Simulation summary

vdW-DF-cx run on MgLa2Zn in P4/mmm, (110) surface, 10.7 Å film finished: workfunction = 2.2 eV
GGA-PBEsol run on Ti6WIr5(010) in Cmmm, #65, 19.3 Å film finished: workfunction = 4.6 eV
r²SCAN run on TaPd2Cu(100) in I4/mmm, #139, 3.8 Å film finished: workfunction = 4.9 eV
HSE run on NbMoAl6(010) in C2/m, #12, 5.8 Å film finished: workfunction = 4.4 eV
r²SCAN+rVV10 run on CoPt2Ni4(11-20) in R3m, #160, 6.5 Å film finished: workfunction = 4.7 eV
mBEEF run on Fe3Ni(100) in Immm, #71, 8.6 Å film finished: workfunction = 4.0 eV
GAM run on TiMnFeAl(110) in F-43m, #216, 6.2 Å film (remark: doubtful) finished: workfunction = 4.4 eV
GGA-PBEsol run on W5Mo in C2/m, (110) surface, 12.0 Å film finished: workfunction = 4.2 eV
GGA-PBEsol run on SrCa2Mg2Ga2(11-20) in R-3m, #166, 9.7 Å film finished: workfunction = 3.3 eV
r²SCAN run on Hf4FeSi in P4/mcc, (101) surface, 8.2 Å film finished: workfunction = 3.9 eV
GGA-PBEsol run on Ce2Ru2Al, (010) thin film, about 10 Å thick finished: workfunction = 2.6 eV
MS0 run on YIrBi(10-10) in P-62m, #189, 19.7 Å film finished: workfunction = 3.3 eV
HSE12s run on Nb2WSi2(100) in P4/mbm, #127, 9.8 Å film finished: workfunction = 4.5 eV
HSE12s run on Pd5Sn(10-10) in R32, #155, 8.3 Å film finished: workfunction = 4.8 eV
HSE run on Sc4Ir3Ag(11-20) in R-3m, #166, 11.4 Å film finished: workfunction = 3.9 eV
vdW-DF2 run on ordered Mg0.8Zn0.2Cu(110) in P4/mmm, #123, 8.7 Å film finished: workfunction = 3.5 eV
r²SCAN+rVV10 run on Zr5Ru4Ni in P4/mmm, (110) surface, 9.1 Å film finished: workfunction = 4.3 eV
r²SCAN run on MgSc2Se(11-20) in R-3m, #166, 9.0 Å film finished: workfunction = 3.2 eV
r²SCAN+D3(BJ) run on AsP, Ge at the As position (GeAs) in a sheet, 1 in 24 finished: workfunction = 5.3 eV
r²SCAN run on LaYPS(11-20) in R3m, #160, 10.1 Å film finished: workfunction = 2.6 eV
TM run on ZrNiSi(001) in P4/nmm, #129, 6.3 Å film finished: workfunction = 3.0 eV
GGA-PBEsol run on NaNdO2 in I41/amd, (001) surface, 5.3 Å film finished: workfunction = 2.4 eV
r²SCAN run on MoRuNi(010) in P21/m, #11, 10.6 Å film finished: workfunction = 4.8 eV
GGA-PBEsol run on Mg4GaSn, (101) film, about 11 Å thick ({111} on the underlying cubic axes) finished: workfunction = 3.7 eV
r²SCAN+D3(BJ)+SOC run on MgYCu2 in Fm-3m, (110) surface, 4.6 Å film finished: workfunction = 3.2 eV
optB88-vdW run on IrIn2O6(001) in Pnnm, #58, 17.4 Å film finished: workfunction = 5.2 eV
GGA-PBEsol run on YbCuAs2 in P4/nmm, (100) surface, 3.9 Å film finished: workfunction = 4.4 eV
r²SCAN run on La2CoAg(010) in P21/m, #11, 11.1 Å film finished: workfunction = 2.6 eV
GGA-PBEsol run on LaFeSi2(100) in Cmcm, #63, 10.3 Å film finished: workfunction = 3.6 eV
r²SCAN run on Hf3AuCu2Zn3(10-10) in P-62m, #189, 6.0 Å film finished: workfunction = 3.9 eV
DFT-LDA run on CaNi4Sn2(101) in I4/mcm, #140, 5.4 Å film finished: workfunction = 3.9 eV
r²SCAN run on Rh2B, (001) thin film, about 8 Å thick finished: workfunction = 5.0 eV